According to ωB97M-V//r²SCAN+rVV10, the reaction O-H* + Hf(NMe2)4 → O-Hf(NMe2)3* + HNMe2 (Hf(NMe2)4 = tetrakis(dimethylamido)hafnium) at a full inhibitor layer of benzenethiol (bound by PhSH + OH* → C6H5S* + H2O; 4.2 per nm²), less one molecule per cell, on a-HfO<sub>2</sub> (6.7 OH/nm²) (1.19 nm² supercell) (remark: not checked against measurements; a surface atom is drawn up, over an unknown barrier; one patch of a glass that a learned potential made) has a ΔE, separated reactants → adsorbed products of -0.82 eV.
According to optB88-vdW//rev-vdW-DF2, HI_ads → H_ads + I_ads on RhAl(110), Al/Rh-terminated (remark: not checked against measurements) has a reaction energy with each species adsorbed separately of -1.78 eV.
At the rev-vdW-DF2//r²SCAN+rVV10 level, the reaction Cl* + H* → HCl(g) (recombinative desorption) at the two atoms of one dimer (Si-Cl and Si-H) on otherwise H-covered Si(001)-2×1, with one Ga atom just under the site (2.36 nm² cell) (remark: not checked against measurements) shows a reaction energy to the separated products of 2.26 eV, a reaction energy to the adsorbed products, before desorption of 2.07 eV and an energy needed to release the adsorbed product into the gas phase of 0.19 eV.
At the r²SCAN+rVV10 level, the reaction [C5HF6O2]* + MoO2Cl2 → Cl* + [C5HF6O2]MoO2Cl at a full inhibitor layer of hexafluoroacetylacetone (enol) (bound by Hhfac + OH* → C5HO2F6* + H2O; 2.7 per nm²), less one molecule per cell, on a-Al<sub>2</sub>O<sub>3</sub> (7.2 OH/nm²) (1.11 nm² supercell) (remark: not checked against measurements; one patch of a glass that a learned potential made; the slab has a lower form) shows a ΔE, separated reactants → separated products of 1.03 eV.
According to rev-vdW-DF2//r²SCAN+rVV10, the reaction [C5H7O2]* + HfI4 → I* + [C5H7O2]HfI3 at a full inhibitor layer of acetylacetone (enol) (bound by Hacac + NH2* → C5H7O2* + NH3; 3.4 per nm²) on amorphous Si3N4 with 4.3 NH2 and 4.3 NH per nm² (1.16 nm² cell) (remark: not checked against measurements; its edge-sharing tetrahedra may be unusually reactive; one patch of a glass that a learned potential made; the slab has a lower form) has a ΔE, separated reactants → adsorbed products of -0.55 eV and a ΔE, separated reactants → separated products of -0.44 eV.
According to optB88-vdW//rev-vdW-DF2, the reaction C6H6* → CHCHCHCHCHCH* on W(110) (remark: not checked against measurements) has a reaction energy with each species adsorbed separately of -0.32 eV.
At the r²SCAN+rVV10 level, the reaction O-H* + O-Hf(OH)3* → (O)2Hf(OH)2* + H2O (condensation; following O-H* + HfCl4 → O-HfCl3* + HCl and then O-HfCl3* + H2O → O-HfCl2(OH)* + HCl and then O-HfCl2(OH)* + H2O → O-HfCl(OH)2* + HCl and then O-HfCl(OH)2* + H2O → O-Hf(OH)3* + HCl; the grafted Hf is bonded to one O and one OH of the surface) on a-SiO<sub>2</sub> with 4.1 OH/nm² (1.45 nm² surface cell) (remark: not checked against measurements; may be largely strain; one patch of a glass that a learned potential made) shows a reaction energy to the separated products of 0.50 eV, a reaction energy to the adsorbed products, before desorption of -0.06 eV and an energy needed to release the adsorbed product into the gas phase of 0.57 eV.
At the RPBE//rev-vdW-DF2 level, the reaction CHCHCC* → CHCCC* + H* on Al-terminated Al3Ta(110) (remark: not checked against measurements) shows a reaction energy with each species adsorbed separately of 1.43 eV.
According to r²SCAN+rVV10//rev-vdW-DF2, the reaction of adsorbed MoO(NH<sub>2</sub>)(OH) with adsorbed H to produce adsorbed MoO(NH<sub>2</sub>) and H<sub>2</sub>O on the Mo/N-terminated (001) surface of β-Mo<sub>2</sub>N (remark: this method puts whole depositions too far uphill) has a reaction energy with each species adsorbed separately of 0.78 eV.
According to optB88-vdW//rev-vdW-DF2, the reaction Hf(N(CH3)2)(Cp)* → Hf(Cp)* + N(CH3)2* on Si-terminated HfSi(210) (axes b < c < a) (remark: this method puts whole depositions too far uphill) has a reaction energy with each species adsorbed separately of 1.02 eV.
According to optB88-vdW//rev-vdW-DF2, BBB(ads) → B2(ads) + B(ads) on the Ir(211) surface (remark: not checked against measurements) has a reaction energy with each species adsorbed separately of -0.87 eV.
At the optB88-vdW//rev-vdW-DF2 level, the reaction Ti(CH3)(Cp)* → Ti(Cp)* + CH3* on Si-terminated TiSi(210) (axes b < c < a) (remark: this method puts whole depositions too far uphill) shows a reaction energy with each species adsorbed separately of 0.70 eV.
At the r²SCAN+rVV10//rev-vdW-DF2 level, *AlClF → *AlCl + *F on Al<sub>3</sub>Ti(110) (Al-terminated) (remark: this method puts whole depositions too far uphill) shows a reaction energy with each species adsorbed separately of 0.54 eV.
At the r²SCAN+rVV10 level, the etch step Cl2(g) → 2 Cl (each on 3 Co) (Cl2 breaking its Cl-Cl bond) on clean Co(0001) surface (0.84 nm² surface cell) (remark: not checked against measurements) shows a reaction energy with the separated reactants as the zero of energy of -5.27 eV.
At the r²SCAN+rVV10 level, the reaction Ru(tmm)(CO)3 → Ru(tmm)(CO)3* (between the inhibitors; Ru(tmm)(CO)3 = tricarbonyl(trimethylenemethane)ruthenium) at a full inhibitor layer of thiophene (bound by thiophene → C4H4S*; 2.5 per nm²), less one molecule per cell, on clean Ru(0001) surface (1.57 nm² supercell) (remark: not checked against measurements) shows a ΔE, separated reactants → adsorbed products of -1.92 eV.
At the r²SCAN+rVV10 level, the reaction MoCl5 → MoCl4* + Cl* at a full inhibitor layer of acetic acid (bound by AcOH → C2H3O* + O* + ½ H2; 3.9 per nm²) on bare Mo(110) (1.54 nm² cell) (remark: not checked against measurements) shows a ΔE, separated reactants → adsorbed products of -3.36 eV.